Calculated properties

homogeneous gas reaction in which IrCl3 and SiH2I2 swap ligands to yield IrCl2I and SiH2ClI | ωB97X-D3(BJ) | activation entropy at 298 K and 1 bar (from separated reactants, triplet path): -187.6 J/(mol K) | zero-point contribution to the activation enthalpy (from separated reactants, triplet path): 3.7 kJ/mol
diamond-cubic Ge in Fd-3m, Si on Ge's site next to interstitial O, at the measured lattice, charge 0, Cs symmetry | PBEsol | bond length O-Si (at the defect, 64-site cell, one k-point): 1.625 Å
TaSi2 in P6222, Sb on Si's site, rich limits set by the pure elements or spontaneous vacancies, ignoring other compounds | PBEsol on r2SCAN geometries (remark: not checked against measurements) | solution energy (Ta-rich, Sb from bulk Sb): 1.02 eV | solution energy (Si-rich, Sb from bulk Sb): 1.90 eV
amorphous In-Ga-Zn-O (In:Ga:Zn = 3:1:1), Zn atom (neighbours O at 1.94, 1.99 and 2.00 Å; H at 1.74 Å; nearest metal In at 2.85 Å; 1.74 Å from the defect) at an O vacancy holding one H (charge 0; as H on metal; the missing O was bonded to 2 In and 1 Zn; nearest metals In at 1.9 Å, Zn at 2.0 Å, In at 2.5 Å, Ga at 3.3 Å and In at 3.5 Å) | HSE06 on r2SCAN geometries (remark: not checked against measurements; a learned potential made the glass; it may ionize in a larger cell; the isotropic part lacks core polarization; this form is never the stable one in HSE06) | isotropic ⁶⁷Zn hyperfine coupling: -3.2 MHz | principal ⁶⁷Zn hyperfine value (smallest in size): 1.6 MHz | principal ⁶⁷Zn hyperfine value (middle in size): -4.0 MHz | principal ⁶⁷Zn hyperfine value (largest in size): -7.3 MHz
organosilicate glass (SiCOH) with one methyl group to three Si (modelled as Si30C10O55H30), reaction Si-CH3 + H2S → Si-SH + CH4 of one molecule with one Si-CH3 bond, at one 1.83 Å bond picked as typical, with the attacked Si bonded to 3 O and 1 C, and the leaving C to 3 H and 1 Si at angles of 110°, 111° and 112° to the bond | transition-state theory on r2SCAN+rVV10 (remark: not checked against measurements; the glass is a bond-switching model; no tunnelling or back reaction) | log10 of the prefactor in s⁻¹ (including the zero-point term, 25 °C): 11.6 | log10 of the rate constant in s⁻¹ (once the molecule is beside the bond, 400 °C): -9.2 | log10 of the rate per bond in s⁻¹ (in equilibrium with the gas at 1 bar, 400 °C): -12.5 | log10 of the prefactor in s⁻¹ (including the zero-point term, 400 °C): 11.2 | log10 of the rate constant in s⁻¹ (once the molecule is beside the bond, 900 °C): -0.7 | log10 of the rate per bond in s⁻¹ (in equilibrium with the gas at 1 bar, 900 °C): -4.9
Rh(C2H4)2Cp adsorbed on Rh(211) precovered with 7.9 NH per nm², periodic surface cell of 1.78 square nanometres | optB88-vdW//rev-vdW-DF2 (remark: the same calculation in rev-vdW-DF2 missed its lab check on clean surfaces; it binds differently on the clean surface) | change in adsorption energy from the clean surface (positive if weaker): 1.86 eV
alpha-quartz germanium dioxide in P3121, #152, H in an interstitial position (H(i)), total magnetic moment 0 μB for q = +1 and 1 μB for q = 0 | DD-r2SCAN (remark: one charge is never the lowest (negative U)) | mass-weighted displacement ΔQ between the charge states (+1/0): 6.47 amu^½ Å | largest displacement of an atom between the charge states (+1/0): 0.51 Å
P diffusion along the coincidence interface of Cu(111) with Ta-terminated WC-type TaN(0001), 4:3 supercell match, relative rotation 30°, with the strain (-0.6% and -0.6%) applied to TaN | r2SCAN (remark: this method missed its lab check; an idealized interface; may depend on the cell's width) | activation energy in the easiest direction minus the bulk's: -0.69 eV | activation energy in the easiest direction minus the bulk's, plus the segregation energy: -1.50 eV
cleavage of MoCl5* into MoCl4* + Cl* on a tetragonal MoSi2(112) slab terminated by Si and pre-covered by 6.5 CH3 per nm², periodic surface cell of 1.24 square nanometres | optB88-vdW//rev-vdW-DF2 (remark: the same calculation in rev-vdW-DF2 missed its lab check on clean surfaces' barriers; the surface itself rearranges; includes a transfer of charge that depends on the cell, and is probably overstated; it may split as it lands; the layer has a lower arrangement that the search missed; may include a further rebuilding of the surface) | activation barrier from the adsorbed reactant: 0.50 eV
amorphous InGaZnO4 (a-InGaZnO4), Ga atom (bonded to 4 O; 3.79 Å from the defect) at an O vacancy with one H 4.0 Å away (charge -1; as H on metal; the missing O was bonded to 1 In, 1 Ga and 1 Zn; the metals nearest to the vacant site are Ga at 1.4 Å, In at 1.7 Å, Zn at 2.2 Å, Zn at 3.3 Å and In at 3.5 Å) | LAK on r2SCAN geometries (remark: such values missed their lab check; a learned potential made the glass; metals trap two of the electrons, and in HSE06 such forms are almost never as stable as charge +1) | quadrupole coupling C_Q of ⁷¹Ga: -9.4 MHz
AlGa3P4 in P-43m, #215, W at the Al position (W(Al)), chemically ordered alloy | G0W0@r2SCAN + r2SCAN relaxation energies (remark: spin-orbit coupling matters here, and is left out; less sure for a partly filled d or f shell; not converged with the cell's size; not checked against measurements) | transition level above valence band (0/-1): 1.82 eV
CH3O-covered Al-terminated Ni2Al3(10-11), periodic surface cell of 1.21 square nanometres | RPBE//rev-vdW-DF2 (remark: not checked against measurements; the surface itself rearranges; at best metastable in rev-vdW-DF2; may be far too high, as forms that rebuild the surface were set aside) | mean formation energy per adsorbate (13.2 per nm², against CH4(g), H2O(g) and H2(g)): 1.56 eV
reaction Ni(acac)* + H* → Ni* + Hacac* on Ni/Si-terminated NiSi(010) (axes b < a < c), Hacac: acetylacetone (enol), acac: acetylacetonate | optB88-vdW//rev-vdW-DF2 (remark: this method puts whole depositions too far uphill) | reaction energy (each species adsorbed separately): -0.31 eV
tin interstitial in amorphous La2O3, charge +2, Fermi level at the gap centre, ⟨lowest-energy site⟩ averaged over the simulation cells | r2SCAN+rVV10 on r2SCAN geometries (remark: not checked against measurements; a learned potential made the glass; the glass settled further in some cells) | solution energy (against bulk Sn): -1.01 eV | solution energy (against a free Sn atom): -4.40 eV
AlN(10-10), with one NH2 on each top Al and one H on each top N, reaction N-AlH2(NEtMe2)* + NH3 → N-AlH(NH2)(NEtMe2)* + H2 (co-reactant's ligand exchange; following N-H* + AlH3(NEtMe2) → N-AlH2(NEtMe2)* + H2; the grafted Al is bonded to one N and two NH2 of the surface), 0.93 nm² cell | transition-state theory on RPBE//r2SCAN+rVV10 (remark: r2SCAN+rVV10 missed its lab check on barriers; a ligand had already left the adsorbed group, unlike in the equation; the reference surface relaxed to a lower form; the starting fragment isn't quite the equation's) | log10 of the rate of crossing the barrier in s⁻¹ (from the gas at 1 Torr, per free site, 100 °C): -8.6 | log10 of the rate of crossing the barrier in s⁻¹ (from the gas at 1 Torr, per free site, 200 °C): -6.5 | log10 of the rate of crossing the barrier in s⁻¹ (from the gas at 1 Torr, per free site, 300 °C): -5.1 | log10 of the rate of crossing the barrier in s⁻¹ (from the gas at 1 Torr, per free site, 400 °C): -4.1
cubic GaAs, Tc on Ga's site, in its lowest form at each charge | HSE06 (remark: a doubtful electronic state) | change in formation energy at a hydrostatic volume change of -1.5% (charge +1, Fermi level at the valence band top): 2 meV | change in formation energy at a hydrostatic volume change of +1.5% (charge +1, Fermi level at the valence band top): -1 meV | change in formation energy at -2% biaxial strain in the (001) plane (charge +1, Fermi level at the valence band top): 59 meV | change in formation energy at +2% biaxial strain in the (001) plane (charge +1, Fermi level at the valence band top): 124 meV | change in formation energy at -1% strain under uniaxial stress along [110] (charge +1, Fermi level at the valence band top): 55 meV | change in formation energy at +1% strain under uniaxial stress along [110] (charge +1, Fermi level at the valence band top): 35 meV
m-hafnium oxide, Si–Si complex (Si(Hf)–Si(Hf)), charge +1, spin 1/2, about C1 symmetry, nucleus: Hf with 7 O at 2.01 to 2.27 Å, 2.27 Å from the atom with the most spin | DD-PBE0 on HSE06 geometries | net spin on the atom (in its Voronoi cell): -0.013 electrons
Co in P63/mmc, in tension along [10-10], other stresses relaxed | PBEsol (remark: past the first instability in PBEsol) | volume change (at 27.5% tensile strain): 12.9 % | volume change (at 30% tensile strain): 13.7 %
amorphous InGaO_x (In/Ga = 3/1), In atom (bonded to 6 O; 3.43 Å from the defect) at an O vacancy holding one H (charge +1; as H on metal; the missing O was bonded to 3 In and 1 Ga; nearest metals Ga at 1.8 Å, In at 2.2 Å, In at 2.3 Å, In at 2.8 Å and Ga at 3.4 Å) | HSE06 on r2SCAN geometries (remark: such values missed their lab check, which had only other elements; a learned potential made the glass; the sign means little, as η is near 1) | quadrupole coupling C_Q of ¹¹⁵In: -197 MHz
sapphire (alumina), Zn–Y complex (Zn(Al)–Y(Al)), charge +2, spin 3/2, about C1 symmetry, nucleus: Zn with 4 O at 1.88 to 2.05 Å, part of the defect, 2.49 Å from the atom with the most spin | r2SCAN on HSE06 geometries (remark: the ground state is unsure; the isotropic part lacks core polarization) | isotropic ⁶⁷Zn hyperfine coupling a: -9.68 MHz | axial ⁶⁷Zn hyperfine coupling b (A∥ = a + 2b): -1.15 MHz
polar orthorhombic (Pca21) HfO2 with Sc on 6.25% of the cation sites and compensating vacancies on 1.56% of the O sites, (001) film at -2% biaxial strain, one quasi-random Hf30Sc2O63 cell, uniform polarization reversal with oxygen crossing the cation planes, through Pbcm | r2SCAN+rVV10 (remark: this method missed its lab check; real films switch at far lower fields) | intrinsic coercive field from the path's steepest slope (forward): 21.3 MV/cm | intrinsic coercive field from the path's steepest slope (backward): 22.0 MV/cm
gaseous TaCl3(OH), name: trichloro(hydroxo)tantalum | G0W0@ωB97X-D3(BJ)//ωB97X-D3(BJ) (remark: not checked against measurements) | binding energy of occupied level 7 (counted from the highest, with levels of like energy grouped): 12.8 eV | binding energy of occupied level 8 (counted from the highest, with levels of like energy grouped): 13.2 eV | binding energy of occupied level 9 (counted from the highest, with levels of like energy grouped): 13.4 eV | binding energy of occupied level 10 (counted from the highest, with levels of like energy grouped): 13.8 eV | binding energy of occupied level 11 (counted from the highest, with levels of like energy grouped): 14.0 eV | binding energy of occupied level 12 (counted from the highest, with levels of like energy grouped): 14.0 eV
zinc-blende GaP in F-43m, Mg on Ga's site next to a vacancy of P, charge 0, atom: P with 3 Ga at 2.33 to 2.34 Å and 1 Mg at 2.49 Å, 2.5 Å from the defect | HSE06 ΔSCF on r2SCAN geometries (remark: such values missed their lab check, which had only other elements; one k-point can split like atoms by about 0.3 eV) | core-level P 2p binding-energy shift (relative to the perfect crystal): -0.58 eV
clean Al(111) surface, surface Al atom (bonded to 9 Al, and to O of the adsorbate; level with the adsorbate-free surface's top heavy atom; one of 4 alike) beside the adsorbed product of the step O2 → O* + O* (O2 dissociates at its O-O bond), adsorbate coverage of 0.91 per nm² | RPBE ΔSCF on r2SCAN+rVV10 geometries (remark: its lab check passed, but had no case like this; the product may have lower forms) | core-level Al 2p3/2 binding energy (from the Fermi level, calibrated to one measured line): 73.07 eV | core-level Al 2p3/2 binding-energy shift (relative to the substrate's own line): 0.42 eV
amorphous In-Ga-Zn-O (In:Ga:Zn = 10:1:1), O atom (bonded to 3 In; 3.79 Å from the defect) at interstitial H (charge +1; as a hydroxyl; nearest metals In at 2.5 Å, In at 2.6 Å, In at 2.6 Å, In at 2.7 Å and In at 3.2 Å) | LAK on r2SCAN geometries (remark: such values missed their lab check; a learned potential made the glass) | quadrupole coupling C_Q of ¹⁷O: 4.83 MHz
bare TiN(100), ordered monolayer of C6H6O (R-OH → RO* + ½ H2, R = phenyl), 3.74 molecules per nm², 1 per cell | rev-vdW-DF2 (remark: this kind of calculation missed its lab check; such tilts were far too large) | tilt of the tails from the surface normal: 45 degrees
near-interface V_C at the polar faces of 4H-SiC under nitrided SiO2, 0.8 Å into the 4H-SiC from interface 2, the C face, (000-1), of 4H-SiC against nitrided SiO2, at a site bonded to 1 O + 3 Si | HISS (remark: one site in one model; the defect moves or rebonds away from this site; the same calculation in HSE06 missed its lab check) | transition level above valence band of 4H-SiC (+2/0): 1.17 eV
amorphous In-Ga-Zn-O (In:Ga:Zn = 1:1:4), O atom (neighbours Ga at 1.92 Å (which has 4 O), Zn at 1.96 Å (4 O), Zn at 2.03 Å (3 O), Zn at 2.15 Å (5 O); 2.89 Å from the defect) at an O vacancy (charge 0; the missing O was bonded to 1 Ga and 2 Zn; nearest metals Ga at 1.5 Å, Zn at 1.7 Å, Zn at 2.2 Å, Zn at 3.1 Å and Zn at 3.2 Å) | r2SCAN ΔSCF (remark: not checked against measurements; a learned potential made the glass) | core-level O 1s binding-energy shift (relative to its element's mean in the defect-free film): 0.20 eV
H interstitial in an amorphous In-W mixed oxide (In:W = 14:1 by moles of metal), N = 156 atoms, sample 6 | HSE06 + transition-state theory with r2SCAN prefactors (remark: a learned potential made the glass; the activation energy is too high, to judge by measurements on In-Ga-Zn oxides) | activation energy of the defect's diffusivity (charge +1, 100 to 400 °C): 1.43 eV | log10 of the diffusivity's Arrhenius prefactor in cm²/s (charge +1, 100 to 400 °C): -1.6
oxygen vacancy near the a-Al2O3/a-SiO2 interface, 1.2 Å into the amorphous Al2O3 from interface 2, total charge 0, reaction: the O vacancy + H2 → 2 H on its cations | r2SCAN (remark: one path at one site in one model; the H2 is bound to the site; only H's modes are counted; not checked against measurements) | zero-point correction to the forward barrier (with hydrogen): -0.046 eV | zero-point correction to the forward barrier (with deuterium): -0.032 eV | zero-point correction to the reverse barrier (with hydrogen): -0.090 eV | zero-point correction to the reverse barrier (with deuterium): -0.063 eV | zero-point correction to the reaction energy (with hydrogen): 0.044 eV | zero-point correction to the reaction energy (with deuterium): 0.031 eV
amorphous In-Ga-Zn-O (In:Ga:Zn = 1:1:2), O atom (bonded to 2 Ga and 1 Zn; 2.95 Å from the defect) at an O vacancy holding one H (charge -1; as H on metal; the missing O was bonded to 1 In, 1 Ga and 1 Zn; nearest metals Ga at 1.7 Å, In at 2.2 Å, Zn at 2.4 Å, Zn at 3.1 Å and Zn at 3.2 Å) | r2SCAN (remark: such values missed their lab check; a learned potential made the glass; it may ionize in a larger cell; metals trap two of the electrons, and in HSE06 such forms are almost never as stable as charge +1) | quadrupole coupling C_Q of ¹⁷O: 4.44 MHz | field-gradient asymmetry η: 0.38
interfacial O vacancy in La-doped HfO2/SiO2 on Si(001), 4.8 Å into the amorphous HfO2 from interface 2, the first interface of SiO2 with HfO2, total charge 0, reaction: the O vacancy + H2 → 2 H on its cations | r2SCAN+rVV10 (remark: one path at one site in one model; not checked against measurements) | reverse barrier: 2.25 eV